Calculated properties

* Ta-Rh-In compound Ta$_2$Rh$_2$In (I4/mmm): r2SCAN+D3(BJ)-ATM density of electronic states g(E) within roughly 0.2 eV on either side of the Fermi level 0.671 states/eV per atom
* Ru-Pt compound RuPt$_5$ (C2/m), at 16 GPa: hybrid DFT (HSE06) calculated E$_{gap}$ 0.00 eV
* BaSrCd2 (R3m), on the lattice of BaSrZn2: DFT (PBEsol) elastic stiffness c13 25.37 GPa, elastic stiffness c33 23.57 GPa, elastic stiffness c44 4.46 GPa, ν (Hill average) 0.441, longitudinal wave velocity of the polycrystalline aggregate 2.543 km s⁻¹, shear sound speed (polycrystalline) 0.826 km s⁻¹
* Hg$_2$SiS$_4$ (I-42m): SG4 reciprocal of the direction-averaged inverse hole effective mass 0.895 m₀, Hill-averaged shear modulus G$_H$ 14.51 GPa, isotropic Young's modulus in the Voigt–Reuss–Hill (VRH) scheme 38.12 GPa, elastic stiffness c11 45.16 GPa, elastic stiffness c12 23.41 GPa
* ordered Sr$_{0.8}$Ca$_{0.2}$O (I4/m): MACE-MPA-0 (machine-learned potential) bulk elastic modulus 88 GPa
* strontium iron copper phosphide (Sr$_2$FeCuP$_2$) (P-6m2): DFT (PBEsol) (remark: not the ground state) calculated E$_{gap}$ 0.00 eV
* KBaI2Br (Pmmm), at 1.5 GPa, started as P21/m: PET-OMat-S (machine-learned potential) V/N 40.4 Å³/atom
* C10H8As3O6V (C2): HSE06+D3 (remark: doubtful: it relaxed to a cell whose proportions differ from the given one's by over 8%) calculated minimum direct band gap 2.966 eV
* Zr4TaC5 (I4/m): HSEsol+SOC V/N 12.2 Å³/atom
* Ru2Pd3Pt3 (C222): DFT (PBEsol) V/N 14.3 Å³/atom
* zinc gallium tin antimonide (ZnGaSnSb$_3$) (Imm2): hybrid DFT (HSE06) (remark: doubtful) calculated E$_{gap}$ 0.22 eV
* ordered Cd$_{0.5}$Zn$_{0.5}$Se$_{0.25}$Te$_{0.75}$ (Amm2): Stillinger-Weber (force field) bulk elastic modulus 52 GPa
* B$_4$As$_3$P (P-43m): DFT (r2SCAN) lattice parameter along the a axis 4.722 Å, mass density 4.716 g/cc, avg. NN distance r$_{NN}$ 2.018 Å
* Si$_2$H$_4$O$_2$SSe (Pc): DD-RSH-CAM calculated E$_{gap}$ 5.67 eV
* La-Co compound La$_2$Co (R-3m): vdW-DF-C09 (remark: doubtful: it includes the strain energy of another functional's geometry) E$_f$ -0.02 eV/atom
* C10H10Cl4N2Pt (C2/m), at 2 GPa: HSE06+D3(BJ) (remark: without LO-TO splitting) highest phonon wavenumber at q = 0 (without LO–TO splitting) 3296 cm^-1
* ordered HfNiSi$_{0.5}$Ge$_{1.5}$ (Amm2): hybrid DFT (HSE06) calculated E$_{gap}$ 0.00 eV
* Ge2 Hf2 Mo1 Ta1 (Pmc2₁): DFT (r2SCAN) density of electronic states g(E) within roughly 0.4 eV on either side of the Fermi level 0.260 states/eV per atom
* U-Pt-Sn compound UPtSn (P-62m), +1.5% uniaxial strain along [1-100], other dimensions held: HISS density of electronic states g(E) within roughly 0.2 eV on either side of the Fermi level 0.226 states/eV per atom, near-E$_F$ spin polarization 40.92 %, maximum atom-resolved spin moment 2.723 Bohr magnetons
* zinc manganese chromium oxide (ZnMn$_2$CrO$_6$) (R3), -0.75% biaxial strain in the (0001) plane: SOGGA11 (remark: doubtful: the average over energy may be far from the value at the Fermi level itself, and can even change the other way) density of electronic states g(E) within roughly 0.2 eV on either side of the Fermi level 0.326 states/eV per atom, near-E$_F$ spin polarization 68.39 %
* AgPO$_3$ (R-3): PET-OMat-S (machine-learned potential) Hill-averaged shear modulus G$_H$ 48.10 GPa, isotropic Young's modulus in the Voigt–Reuss–Hill (VRH) scheme 127.3 GPa, elastic stiffness c11 319.6 GPa, elastic stiffness c12 114.5 GPa, elastic stiffness c13 47.65 GPa, elastic stiffness c33 138.5 GPa
* zirconium selenide (ZrSe$_2$) (R-3m): DFT (LDA) E$_f$ -1.33 eV/atom
* Pt-Mn-Fe compound Pt$_6$Mn$_5$Fe (C2/m), on the lattice of Ni6Mn5Fe: hybrid DFT (HSE06) (remark: doubtful: it relaxed to a cell whose proportions differ from the given one's by over 8%) calculated E$_{gap}$ 0.00 eV
* AgAuZnSiS4 (I-4), +1% biaxial strain in the (001) plane: B1WC calculated E$_{gap}$ 1.82 eV